With r2SCAN meta-GGA, we obtain for Sr6S5Se (C2/m) (remark: doubtful) a me* of 0.41 m_e.

Calculations on a lanthanum dopant on a calcium site in ordered Ba0.75Ca0.25 (C2/m) (sublattice concentration 1/8) with DFT (PBEsol) yield a ΔE_sub of 0.48 eV.

With DFT (PBEsol), we obtain for a neutral interstitial hydrogen atom in Cu14ZnIn intermetallic (P4/mmm) (32-site supercell) an electronic density of states near the Fermi level (within about 0.4 eV) of 0.287 states/eV per atom.

With DFT (PBEsol), we obtain for the (110) surface of ScHfRuCo (F-43m) (4.4 Å film) a work function of 3.96 eV.

With DFT (PBEsol), we obtain for indium gallium aluminum selenide (InGaAl4Se6) (Cm) (remark: doubtful: it includes the strain energy of another functional's geometry) a mixing energy relative to GaAl2Se3 and InAl2Se3 in the C2/m structure of 2.299 meV atom⁻¹.

With HSE06 hybrid DFT, we obtain for the (010) surface of Ag2HgGeSeTe3 (Cm) (8.9 Å film) a theoretical minimum direct band gap of 1.679 eV.

With r2SCAN meta-GGA, we obtain for the (10-10) surface of Ti2Co3Ga intermetallic (P-3m1) (film thickness 3.5 Å) (remark: doubtful) a mean nearest-neighbour distance of 2.350 Å, a film thickness t from the outermost nuclear positions of 2.412 Å and a shortest interatomic distance d_min of 2.161 Å.

With GFN1-xTB (tight binding), we obtain for Ge5Si2C (Pm) an electronic density of states near the Fermi level (within about 0.4 eV) of 0.201 states/eV per atom.